Simulation summary

At the PET-OMat-S (machine-learned potential) level, In4SbP3 (P-43m) (+2.4% equibiaxial strain in (001)) shows a lowest optical phonon frequency at Γ (imaginary shown as negative) of 53.17 cm⁻¹.

At the PET-OMAD-S (machine-learned potential) level, NbV4Mo (F-43m) shows a lowest optical phonon frequency at Γ (imaginary shown as negative) of 164.1 cm⁻¹.